First-principles data

Within r2SCAN ΔSCF on r2SCAN+rVV10 geometries, a C atom (bonded to 2 H, O and C; one of 4 alike) of intact adsorbed Hf(OEt)4 on hydroxylated α-Al2O3(0001), with 15.3 bridging OH per nm² (coverage 0.73 per nm²) (remark: not checked against measurements) is found to have an initial-state part of the C 1s shift (relative to C bonded to 2 H, O and C in gaseous Hf(OEt)4) of -0.05 eV.

the reaction Zr(cyclo[CCHCHCHCH])* → Zr* + cyclo[CCHCHCHCH]* on Al-terminated D023-ZrAl3(110) was studied in r2SCAN+rVV10//rev-vdW-DF2 (remark: the same calculation in rev-vdW-DF2 missed its lab check), where its transition-state energy relative to the adsorbed reactant equals 2.48 eV.

Within RPBE on r2SCAN geometries, Ti on Nb's site in NbSi2 in P6222 (remark: not checked against measurements) is found to have a Ti impurity formation energy, referenced to bulk Ti and bulk Nb of -0.03 eV.

a single adsorbed tantalum atom on (111)-oriented iridium strained 1.5% in biaxial tension was studied in PBEsol (remark: the same calculation in r2SCAN+rVV10 missed its lab check on metal adatoms), where its adsorption energy relative to the free atom (negative = bound) equals -9.025 eV.

cobalt at a Σ3 (112)[1-10] symmetrical tilt grain boundary in face-centered cubic copper (Cu-site substitution, solute areal density 1.6 nm⁻²) was studied in r2SCAN + Landauer transport (remark: this method missed its lab check on pure metals' clean boundaries; the solute hardly binds there; the solute's site lies off the boundary plane; the functionals differ widely on the added resistance; what a magnetic solute adds depends strongly on the functional; may not be converged), where its RA_↑ equals 0.211 fΩ m² and its RA_↓ equals 0.329 fΩ m².

Within rev-vdW-DF2, the surface reaction SiH3CH3* → SiH2CH3* + H* on silicon-terminated tetragonal MoSi2(112) precovered with 6.5 CH3/nm² (simulation cell of 1.24 nm² in the surface plane) (remark: this method missed its lab check on clean surfaces' barriers; the surface itself rearranges; the layer rearranges into a lower form than its reference; the layer has a lower arrangement that the search missed; the barrier may be far too high, as the path may not begin at the reactant's lowest pose; counts from the reactant's rearranged layer; the top may be too high, as its layer is in a higher form than the reactant's; may include a further rebuilding of the surface; the barrier may be far too high, as the top wasn't joined to the reactant; no saddle, as the path falls straight to the products) is found to have an activation energy along the proposed path, from the adsorbed reactant of 0.70 eV.

An O atom (bonded to 2 In and 2 Zn at 1.92 to 2.20 Å) in amorphous In-Ga-Zn oxide (In:Ga:Zn = 1:1:4) (defect-free, quenched sample 6) was studied in LAK on r2SCAN geometries (remark: such values missed their lab check; a learned potential made the glass), where its ¹⁷O quadrupolar coupling constant C_Q equals 1.13 MHz.

Within r2SCAN with semicore states, an O atom (bonded to 1 In and 3 Ga at 1.86 to 2.55 Å) in amorphous In-Ga-Zn oxide (In:Ga:Zn = 1:4:1) (defect-free, quenched sample 5) (remark: such values missed their lab check; a learned potential made the glass) is found to have a ¹⁷O quadrupolar coupling constant C_Q of 3.86 MHz.

Be on Ga's site next to Ca on Ga's site in wurtzite GaN in P63mc (charge -1, spin 1/2, about C1 symmetry, nucleus: Ga with 4 N at 1.91 to 1.98 Å, 1.98 Å from the atom with the most spin) was studied in HSE06, where its nuclear quadrupole coupling constant (NQCC) of gallium-69 equals 16.2 MHz, its η equals 0.80, its spin-up minus spin-down electron count in the atom's Voronoi cell equals -0.005 electrons, its atomic s spin population ρs (PAW sphere) equals -0.005 electrons, its local p-channel spin population (PAW-sphere projection) equals -0.011 electrons and its d-orbital spin population in the atom's PAW sphere equals 0.008 electrons.

a near-interface oxygen interstitial in SiO2/Si(001) model 2 (0.1 Å into the Si from interface 1, bonded to 2 Si at charge 0) was studied in HISS (remark: one site in one model; shallow levels aren't counted), where its charge state stable for all Fermi levels in the Si band gap equals 0.00 e.

Within DD-r2SCAN, a N interstitial defect next to a N atom occupying a C lattice site in 4H-SiC in P6_3mc, #186 (ground-state configuration in each charge state) (remark: not checked against measurements) is found to have a relaxation volume in charge state 0 of 9.0 Å^3, a slope of the defect formation energy versus biaxial strain in the (001) plane (tensile positive) for charge state 0 of -281 meV/%, a rate of change of the formation energy with uniaxial-stress tensile strain along [100], q = 0, lowest value over orientations of -181 meV/% and a strain derivative of the defect formation energy for uniaxial stress along [100] (tensile strain positive), charge state 0, maximum over defect orientations of 26 meV/%.

an antiparallel bilayer of CdI2-type PbBr2 midway between AbC AcB and AbC BaC stacking (sites lettered from the bottom, anions in capitals) was studied in HSE06-D3(BJ) on r2SCAN+rVV10 geometries (remark: not checked against measurements; sensitive to the layer spacing, which this method didn't relax), where its energy measured from that of the AbC AcB stacking sequence equals 26.40 meV per unit cell.

Within binary-encounter-Bethe (BEB) theory on Hartree-Fock orbitals with an ωB97M-V threshold, gaseous AlMe2Et (name: ethyldimethylaluminium) (remark: this method missed its lab check) is found to have a σ_max (total electron-impact ionization) of 14.9 Å².

wz-ZnO alloyed with S at an anion fraction of 8.33% (no external stress, supercell composition Zn48O44S4, one polar domain) was studied in HSE06 (remark: the same calculation in r2SCAN+rVV10 missed its lab check), where its 33 component of the piezoelectric strain tensor d equals 9.4 pm/V, its 31 component of the piezoelectric strain tensor d equals -4.6 pm/V, its 15 component of the piezoelectric strain tensor d equals -10.0 pm/V and its effective thin-film piezoelectric constant d33,f, clamped in plane, along c equals 5.18 pm/V.

Within HISS, interstitial hydrogen in amorphous indium tin oxide (In:Sn = 9:1) (153-atom cell, configuration 1, Fermi energy at the conduction band edge, ½H2 reference) (remark: a learned potential made the glass; not checked against measurements) is found to have a formation energy at the most stable site in charge state +1 of -1.58 eV and a minimum E_form over sites (q = -1, non-hydride structures omitted at q = -1) of 1.11 eV.

Within r2SCAN+rVV10, (Mg, Si) co-doped layered hexagonal AlN with 8.33% Mg and 8.33% Si on the cation sites, layers held flat (lattice-matched in plane to wurtzite (0001), biaxially strained by +2%, one SQS supercell (Al40Mg4Si4N48)) is found to have an effective coordination of N atoms of 3.9 and an average bond length lav of N of 1.869 Å.